Relaxed structures from a DFT study of MoOCl adsorbed on Si-terminated Mo3Si(110) precovered with 11.8 O per nm²

They can include metastable forms and reference structures, such as a clean host or a free molecule. Learned potentials proposed many of the starting structures, and made any amorphous part.

A slab (ClMo49O17Si24), relaxed in rev-vdW-DF2 with the first 32 atoms held:
91
Lattice="11.9807 0 0 -3.9936 11.2955 0 0 0 22.5" pbc="T T F"
Si 5.99 0 6
Si 9.984 1.412 6
Si 1.997 2.824 6
Si 5.99 4.236 6
Si -1.997 5.648 6
Si 1.997 7.06 6
Si 5.99 8.472 6
Si -1.997 9.884 6
Mo 0.499 0.706 6.865
Mo 3.494 0.706 6.865
Mo -0.499 3.53 6.865
Mo 8.486 3.53 6.865
Mo 4.493 6.354 6.865
Mo 7.488 6.354 6.865
Mo 0.499 9.178 6.865
Mo 3.494 9.178 6.865
Mo 7.987 0.706 7.729
Mo 5.99 2.118 7.729
Mo 3.994 3.53 7.729
Mo 1.997 4.942 7.729
Mo 0 6.354 7.729
Mo -1.997 7.766 7.729
Mo 7.987 9.178 7.729
Mo 5.99 10.589 7.729
Mo 1.498 2.118 8.594
Mo 10.483 2.118 8.594
Mo 6.489 4.942 8.594
Mo 9.485 4.942 8.594
Mo 2.496 7.766 8.594
Mo 5.491 7.766 8.594
Mo -1.498 10.589 8.594
Mo 1.498 10.589 8.594
Si 3.956 1.436 9.44
Si 0.04 4.246 9.431
Si 3.979 5.667 9.443
Si 0.036 0.011 9.476
Si 7.954 2.837 9.476
Si 7.986 7.058 9.484
Si 0.038 8.424 9.471
Si 3.968 9.898 9.491
Mo 6.475 0.738 10.295
Mo 9.408 0.681 10.343
Mo 5.468 3.496 10.293
Mo 2.502 3.555 10.35
Mo -1.488 6.396 10.298
Mo 1.508 6.307 10.389
Mo -2.519 9.136 10.353
Mo 6.524 9.259 10.355
Mo 9.989 3.577 11.007
Mo 0.015 10.559 11.027
Mo -0.049 2.098 11.122
Mo 6.02 6.298 11.119
Mo 4.086 7.796 11.144
Mo 2.067 0.682 11.338
Mo 7.979 4.934 11.369
Mo 2.004 9.165 11.356
Mo 4.555 2.064 12.039
Mo 3.743 4.964 12.048
Mo 7.452 2.042 12.073
Mo 0.342 4.895 12.066
Mo -0.57 7.711 12.109
Mo 8.526 7.726 12.117
Mo 7.527 10.748 12.099
Mo 4.538 10.704 12.198
Si 1.925 3.021 12.754
Si 2.34 6.914 12.832
Si 6.106 8.559 12.815
O 11.391 1.383 13.093
O 2.676 10.165 13.148
O -2.628 10.993 13.125
O 2.799 1.714 13.183
Si 9.983 2.264 13.21
O 7.317 3.819 13.165
O 8.718 5.919 13.166
O 1.194 8.069 13.169
Si -1.257 10.058 13.247
Si 10.049 4.928 13.295
Si 1.268 11.046 13.258
O 4.615 3.65 13.449
Si 5.943 4.66 13.39
O 8.73 1.197 13.517
O 5.842 1.293 13.497
O -0.678 6.01 13.524
O -1.876 8.537 13.548
O 6.064 10.121 13.525
O 1.106 3.963 13.773
Mo 4.663 6.926 13.821
O 10.001 3.577 14.277
O 0.004 10.552 14.255
O 5.801 5.625 14.702
Cl 3.846 8.249 15.485

A slab (ClMo49O17Si24), relaxed in rev-vdW-DF2 with the first 32 atoms held:
91
Lattice="11.9807 0 0 -3.9936 11.2955 0 0 0 22.5" pbc="T T F"
Si 5.99 0 6
Si 9.984 1.412 6
Si 1.997 2.824 6
Si 5.99 4.236 6
Si -1.997 5.648 6
Si 1.997 7.06 6
Si 5.99 8.472 6
Si -1.997 9.884 6
Mo 0.499 0.706 6.865
Mo 3.494 0.706 6.865
Mo -0.499 3.53 6.865
Mo 8.486 3.53 6.865
Mo 4.493 6.354 6.865
Mo 7.488 6.354 6.865
Mo 0.499 9.178 6.865
Mo 3.494 9.178 6.865
Mo 7.987 0.706 7.729
Mo 5.99 2.118 7.729
Mo 3.994 3.53 7.729
Mo 1.997 4.942 7.729
Mo 0 6.354 7.729
Mo -1.997 7.766 7.729
Mo 7.987 9.178 7.729
Mo 5.99 10.589 7.729
Mo 1.498 2.118 8.594
Mo 10.483 2.118 8.594
Mo 6.489 4.942 8.594
Mo 9.485 4.942 8.594
Mo 2.496 7.766 8.594
Mo 5.491 7.766 8.594
Mo -1.498 10.589 8.594
Mo 1.498 10.589 8.594
Si 3.966 1.446 9.443
Si 0.031 4.237 9.422
Si 3.986 5.657 9.45
Si 4.006 9.89 9.45
Si 0.036 0.013 9.5
Si 7.952 2.848 9.493
Si 8.003 7.039 9.51
Si 0.014 8.421 9.464
Mo 6.484 0.767 10.305
Mo 5.444 3.533 10.311
Mo 2.511 3.569 10.317
Mo -1.464 6.385 10.325
Mo 9.434 0.665 10.355
Mo 1.482 6.321 10.391
Mo -2.506 9.112 10.35
Mo 6.545 9.232 10.351
Mo 9.984 3.553 11.025
Mo 0.008 10.554 10.999
Mo 4.006 7.764 11.075
Mo 2.032 9.243 11.121
Mo -0.019 2.12 11.212
Mo 5.992 6.343 11.173
Mo 2.057 0.669 11.29
Mo 7.982 4.959 11.386
Mo 0.361 4.877 12.022
Mo 7.431 2.042 12.108
Mo 4.523 2.085 12.051
Mo 3.515 4.992 12.149
Mo 4.402 10.593 12.094
Mo 7.577 10.651 12.114
Mo -0.475 7.709 12.163
Mo 8.57 7.813 12.195
Si 1.854 2.96 12.759
Si 2.259 7.147 12.805
Si 6.011 8.581 12.768
O 2.594 10.086 13.079
O -2.578 10.97 13.078
O 11.34 1.248 13.157
O 2.794 1.71 13.204
Si 9.936 2.129 13.208
O 7.266 3.841 13.175
O 8.734 5.894 13.198
Si -1.22 10.03 13.243
Si 1.238 11.034 13.216
Si 5.894 4.735 13.292
Si 9.994 4.812 13.297
O 4.608 3.685 13.424
O 8.685 1.061 13.517
O 5.831 1.272 13.486
O -0.656 5.774 13.535
O 1.919 4.368 13.611
O 0.98 7.714 13.619
O -1.818 8.505 13.566
O 7.456 9 13.553
Mo 4.566 7.071 13.883
O 9.965 3.447 14.27
O 0.01 10.551 14.258
O 5.709 5.72 14.61
Cl 3.654 8.308 15.532

A slab (ClMo49O17Si24), relaxed in rev-vdW-DF2 with the first 32 atoms held:
91
Lattice="11.9807 0 0 -3.9936 11.2955 0 0 0 22.5" pbc="T T F"
Si 5.99 0 6
Si 9.984 1.412 6
Si 1.997 2.824 6
Si 5.99 4.236 6
Si -1.997 5.648 6
Si 1.997 7.06 6
Si 5.99 8.472 6
Si -1.997 9.884 6
Mo 0.499 0.706 6.865
Mo 3.494 0.706 6.865
Mo -0.499 3.53 6.865
Mo 8.486 3.53 6.865
Mo 4.493 6.354 6.865
Mo 7.488 6.354 6.865
Mo 0.499 9.178 6.865
Mo 3.494 9.178 6.865
Mo 7.987 0.706 7.729
Mo 5.99 2.118 7.729
Mo 3.994 3.53 7.729
Mo 1.997 4.942 7.729
Mo 0 6.354 7.729
Mo -1.997 7.766 7.729
Mo 7.987 9.178 7.729
Mo 5.99 10.589 7.729
Mo 1.498 2.118 8.594
Mo 10.483 2.118 8.594
Mo 6.489 4.942 8.594
Mo 9.485 4.942 8.594
Mo 2.496 7.766 8.594
Mo 5.491 7.766 8.594
Mo -1.498 10.589 8.594
Mo 1.498 10.589 8.594
Si 3.956 1.435 9.441
Si 0.04 4.242 9.425
Si 0.029 0.014 9.493
Si 7.945 2.846 9.477
Si 3.975 5.667 9.463
Si 7.995 7.042 9.493
Si 0.016 8.426 9.482
Si 4.004 9.894 9.465
Mo 9.416 0.679 10.34
Mo 6.469 0.759 10.289
Mo 5.435 3.522 10.314
Mo 2.522 3.565 10.324
Mo -1.469 6.393 10.336
Mo 1.49 6.33 10.384
Mo -2.522 9.125 10.361
Mo 6.525 9.232 10.353
Mo 9.993 3.549 11.01
Mo 0.01 10.543 11.012
Mo 6.005 6.273 11.136
Mo 4.082 7.776 11.141
Mo -0.014 2.11 11.19
Mo 2.071 9.268 11.151
Mo 2.053 0.637 11.345
Mo 7.976 4.916 11.368
Mo 4.527 2.052 12.04
Mo 0.389 4.871 12.018
Mo 7.437 2.029 12.08
Mo 8.557 7.7 12.13
Mo 7.514 10.703 12.106
Mo 3.501 5.008 12.207
Mo -0.484 7.698 12.192
Mo 4.521 10.666 12.16
Si 1.874 2.939 12.74
Si 2.23 7.158 12.763
Si 6.102 8.504 12.812
O 11.349 1.3 13.122
O 2.624 10.07 13.115
O -2.632 10.944 13.127
O 2.791 1.67 13.195
Si 9.944 2.182 13.201
O 7.31 3.797 13.168
O 8.742 5.876 13.169
Si 1.252 10.993 13.23
Si 5.924 4.659 13.278
Si 10.024 4.816 13.277
Si -1.267 9.999 13.257
O 4.62 3.64 13.422
O 8.682 1.128 13.512
O 5.822 1.246 13.476
O -0.647 5.798 13.528
O 6.037 10.052 13.524
O 1.916 4.327 13.627
O 0.991 7.717 13.643
O -1.891 8.485 13.58
Mo 4.651 6.908 13.859
O -0.007 10.519 14.244
O 9.99 3.477 14.28
O 5.806 5.614 14.632
Cl 3.628 8.157 15.429

A slab (ClMo49O17Si24), relaxed in rev-vdW-DF2 with the first 32 atoms held:
91
Lattice="11.9807 0 0 -3.9936 11.2955 0 0 0 22.5" pbc="T T F"
Si 5.99 0 6
Si 9.984 1.412 6
Si 1.997 2.824 6
Si 5.99 4.236 6
Si -1.997 5.648 6
Si 1.997 7.06 6
Si 5.99 8.472 6
Si -1.997 9.884 6
Mo 0.499 0.706 6.865
Mo 3.494 0.706 6.865
Mo -0.499 3.53 6.865
Mo 8.486 3.53 6.865
Mo 4.493 6.354 6.865
Mo 7.488 6.354 6.865
Mo 0.499 9.178 6.865
Mo 3.494 9.178 6.865
Mo 7.987 0.706 7.729
Mo 5.99 2.118 7.729
Mo 3.994 3.53 7.729
Mo 1.997 4.942 7.729
Mo 0 6.354 7.729
Mo -1.997 7.766 7.729
Mo 7.987 9.178 7.729
Mo 5.99 10.589 7.729
Mo 1.498 2.118 8.594
Mo 10.483 2.118 8.594
Mo 6.489 4.942 8.594
Mo 9.485 4.942 8.594
Mo 2.496 7.766 8.594
Mo 5.491 7.766 8.594
Mo -1.498 10.589 8.594
Mo 1.498 10.589 8.594
Si 3.959 1.441 9.447
Si 0.034 4.243 9.414
Si 0.04 0.012 9.472
Si 7.959 2.838 9.472
Si 3.981 5.658 9.462
Si 7.99 7.061 9.472
Si 0.037 8.434 9.475
Si 3.976 9.896 9.488
Mo 6.478 0.745 10.296
Mo 9.411 0.684 10.342
Mo 5.473 3.504 10.303
Mo 2.496 3.55 10.348
Mo -1.496 6.409 10.298
Mo 1.479 6.314 10.383
Mo -2.518 9.143 10.359
Mo 6.525 9.271 10.352
Mo 10.001 3.578 11.006
Mo 0.012 10.573 11.032
Mo -0.044 2.091 11.114
Mo 6.028 6.341 11.122
Mo 4.072 7.798 11.15
Mo 7.984 4.93 11.337
Mo 2.033 9.216 11.329
Mo 2.068 0.7 11.358
Mo 3.676 4.952 12.043
Mo 7.456 2.045 12.076
Mo 4.567 2.075 12.054
Mo 0.296 4.871 12.051
Mo -0.577 7.708 12.119
Mo 8.529 7.726 12.123
Mo 7.523 10.753 12.106
Mo 4.536 10.712 12.194
Si 1.939 3.066 12.786
Si 2.264 6.969 12.758
Si 6.105 8.569 12.799
O 11.389 1.383 13.093
O 7.324 3.838 13.146
O -2.627 11 13.136
O 2.794 1.736 13.192
Si 9.982 2.261 13.211
O 8.713 5.919 13.157
O 1.186 8.09 13.24
O 2.689 10.159 13.169
Si 5.938 4.694 13.253
Si 10.027 4.916 13.301
Si -1.261 10.055 13.255
Si 1.27 11.031 13.262
O 8.728 1.196 13.519
O 5.843 1.281 13.495
O 4.641 3.659 13.466
O -0.693 5.995 13.515
O 6.035 10.104 13.54
O -1.884 8.538 13.562
O 0.984 3.93 13.759
Mo 4.945 6.746 13.843
O 3.047 6.075 13.934
O 9.972 3.569 14.284
O 0 10.556 14.261
Cl 5.943 7.027 15.851

A slab (ClMo49O17Si24), relaxed in rev-vdW-DF2 with the first 32 atoms held:
91
Lattice="11.9807 0 0 -3.9936 11.2955 0 0 0 22.5" pbc="T T F"
Si 5.99 0 6
Si 9.984 1.412 6
Si 1.997 2.824 6
Si 5.99 4.236 6
Si -1.997 5.648 6
Si 1.997 7.06 6
Si 5.99 8.472 6
Si -1.997 9.884 6
Mo 0.499 0.706 6.865
Mo 3.494 0.706 6.865
Mo -0.499 3.53 6.865
Mo 8.486 3.53 6.865
Mo 4.493 6.354 6.865
Mo 7.488 6.354 6.865
Mo 0.499 9.178 6.865
Mo 3.494 9.178 6.865
Mo 7.987 0.706 7.729
Mo 5.99 2.118 7.729
Mo 3.994 3.53 7.729
Mo 1.997 4.942 7.729
Mo 0 6.354 7.729
Mo -1.997 7.766 7.729
Mo 7.987 9.178 7.729
Mo 5.99 10.589 7.729
Mo 1.498 2.118 8.594
Mo 10.483 2.118 8.594
Mo 6.489 4.942 8.594
Mo 9.485 4.942 8.594
Mo 2.496 7.766 8.594
Mo 5.491 7.766 8.594
Mo -1.498 10.589 8.594
Mo 1.498 10.589 8.594
Si 4.032 9.879 9.421
Si 11.965 0.014 9.454
Si 3.969 1.423 9.48
Si 8.03 2.78 9.482
Si -0.018 4.234 9.485
Si 4.017 5.647 9.465
Si 7.956 7.105 9.469
Si -0.021 8.47 9.462
Mo 6.46 0.756 10.293
Mo 5.49 3.517 10.325
Mo 1.427 6.307 10.329
Mo -1.5 6.407 10.328
Mo -2.495 9.149 10.306
Mo 9.428 0.642 10.38
Mo 2.554 3.586 10.417
Mo 6.512 9.226 10.396
Mo 8.017 4.927 11.031
Mo 2 9.192 10.993
Mo 0.011 2.144 11.098
Mo 3.931 7.707 11.108
Mo 2.016 0.679 11.172
Mo 0.061 10.614 11.196
Mo 6.058 6.336 11.332
Mo 10.026 3.537 11.368
Mo 7.384 2.02 12.114
Mo 4.67 2.082 12.139
Mo 3.548 5.122 12.097
Mo -0.573 7.725 12.126
Mo 8.537 7.75 12.097
Mo 4.164 10.483 12.069
Mo 7.706 10.649 12.071
Mo 0.535 5.009 12.151
Si 10.049 1.193 12.762
Si 5.836 8.656 12.76
Si -1.891 9.849 12.831
O 1.015 1.762 12.934
Si 2.232 2.881 12.93
O 5.383 5.346 13.129
O 3.394 6.971 13.095
O -1.299 4.506 13.166
O 6.782 7.407 13.208
Si 1.979 7.829 13.183
O 9.16 2.459 13.259
Si 6.767 4.431 13.251
Si 9.271 5.397 13.283
Si 1.769 10.532 13.38
O 7.119 0.257 13.491
O 0.71 6.779 13.481
O 8.605 9.401 13.503
O 6.154 2.908 13.553
O 1.995 4.382 13.574
O -2.147 6.935 13.555
O 10.847 0.191 13.737
O 4.868 9.499 13.729
Mo 3.57 0.191 13.804
O 3.422 2.159 13.898
O 8.006 4.917 14.282
O 1.996 9.09 14.255
Cl -0.524 10.592 15.879

A slab (Mo48O16Si24), relaxed in rev-vdW-DF2 with the first 32 atoms held:
88
Lattice="11.9807 0 0 -3.9936 11.2955 0 0 0 22.5" pbc="T T F"
Si 5.99 0 6
Si 9.984 1.412 6
Si 1.997 2.824 6
Si 5.99 4.236 6
Si -1.997 5.648 6
Si 1.997 7.06 6
Si 5.99 8.472 6
Si -1.997 9.884 6
Mo 0.499 0.706 6.865
Mo 3.494 0.706 6.865
Mo -0.499 3.53 6.865
Mo 8.486 3.53 6.865
Mo 4.493 6.354 6.865
Mo 7.488 6.354 6.865
Mo 0.499 9.178 6.865
Mo 3.494 9.178 6.865
Mo 7.987 0.706 7.729
Mo 5.99 2.118 7.729
Mo 3.994 3.53 7.729
Mo 1.997 4.942 7.729
Mo 0 6.354 7.729
Mo -1.997 7.766 7.729
Mo 7.987 9.178 7.729
Mo 5.99 10.589 7.729
Mo 1.498 2.118 8.594
Mo 10.483 2.118 8.594
Mo 6.489 4.942 8.594
Mo 9.485 4.942 8.594
Mo 2.496 7.766 8.594
Mo 5.491 7.766 8.594
Mo -1.498 10.589 8.594
Mo 1.498 10.589 8.594
Si 0.025 4.225 9.423
Si 0.036 0.011 9.5
Si 3.959 1.446 9.457
Si 7.951 2.842 9.488
Si 3.97 5.653 9.45
Si 7.997 7.042 9.51
Si 0.003 8.432 9.461
Si 4.005 9.883 9.458
Mo 6.482 0.771 10.317
Mo 5.439 3.518 10.327
Mo 2.508 3.584 10.344
Mo 1.44 6.326 10.327
Mo -1.469 6.388 10.338
Mo 6.547 9.224 10.321
Mo 9.433 0.653 10.353
Mo -2.512 9.113 10.359
Mo 9.998 3.537 11.024
Mo 0.013 10.553 11.009
Mo 4.016 7.737 11.134
Mo 2.024 9.222 11.12
Mo -0.022 2.085 11.226
Mo 5.979 6.333 11.153
Mo 2.045 0.643 11.299
Mo 8.052 4.958 11.336
Mo 0.366 4.891 12.016
Mo 7.441 2.02 12.128
Mo 4.511 2.077 12.102
Mo 4.402 10.569 12.082
Mo 7.556 10.601 12.124
Mo 3.4 4.995 12.19
Mo -0.48 7.689 12.194
Mo 8.529 7.807 12.191
Si 2.153 7.106 12.715
Si 5.913 8.534 12.731
Si 1.836 2.925 12.76
Si 5.884 4.455 12.8
O 2.606 10.05 13.102
O -2.594 10.943 13.088
O 11.346 1.222 13.172
O 2.79 1.691 13.232
Si 9.95 2.113 13.219
O 8.731 5.885 13.176
Si 1.248 10.999 13.229
O 7.307 3.799 13.253
Si 9.995 4.815 13.294
Si -1.232 10.007 13.25
O 8.699 1.05 13.526
O 5.828 1.242 13.513
O 4.572 3.791 13.547
O -0.665 5.791 13.536
O 1.87 4.335 13.619
O -1.847 8.488 13.575
O 7.32 8.892 13.586
O 1.012 7.722 13.677
O 9.985 3.446 14.261
O 0.004 10.524 14.259
